Calculated properties

ordered In$_{0.25}$Sc$_{0.5}$Al$_{0.25}$N [P-4m2], under biaxial strain of +1.5% in the (001) plane, other dimensions fixed by DFT-LDA → electron band mass 0.33 m₀